GGA-PBEsol run on Sr5MgSe5S [Cm] finished: mh* (harmonic average over directions) = 0.411 m₀, VRH shear modulus G = 29.51 GPa, VRH Young's modulus = 73.49 GPa, highest Γ-point phonon frequency of the simulation cell = 213.3 1/cm, formation energy referenced to the C2/m phases of Sr5MgS6 and Sr5MgSe6 = 4.599 meV atom⁻¹, Poisson's ratio νH in the Hill approximation = 0.245
r²SCAN run on AlNbO4 [P21212] finished: mh* (harmonic average over directions) = 1.567 m₀
rVV10 run on LuBr2Cl [P1] finished: mh* (harmonic average over directions) = 0.976 m₀, VRH shear modulus G = 7.40 GPa, VRH Young's modulus = 18.99 GPa, Poisson's ratio νH in the Hill approximation = 0.283
GGA-PBEsol run on rhombohedral ordered LiGeAs0.25P0.75 [R3m] finished: mh* (harmonic average over directions) = 0.433 m₀, VRH shear modulus G = 26.48 GPa, VRH Young's modulus = 64.57 GPa, C11 = 116.6 GPa, C12 = 25.67 GPa, C13 = 20.28 GPa
optB88-vdW run on monoclinic Rb2AuAgTe2 [C2/m] finished: mh* (harmonic average over directions) = 0.746 m₀
r²SCAN+D3(BJ)-ATM run on cubic BiYF6 [Fm-3m] finished: mh* (harmonic average over directions) = 0.804 m₀
GGA-PBEsol run on monoclinic Sr2BiTaO6 [C2/m] finished: mh* (harmonic average over directions) = 0.492 m₀, VRH shear modulus G = 52.04 GPa, VRH Young's modulus = 138.4 GPa, highest Γ-point phonon frequency of the simulation cell = 752.4 1/cm, Poisson's ratio νH in the Hill approximation = 0.330, speed of sound (longitudinal, polycrystalline) = 5.226 km/s
MGGAC run on MgHfF6 [Fm-3m] (remark: doubtful) finished: mh* (harmonic average over directions) = 3.365 m₀